Crystal	Symmetry	System	Method	Cell spin magnetic moment [Bohr magnetons]	max. atomic spin moment ms [Bohr magnetons]
Cd3MgS2Se2	Fmm2, #42	As atom occupying a S lattice site, substitution level 1/8	r²SCAN+rVV10	1	0.388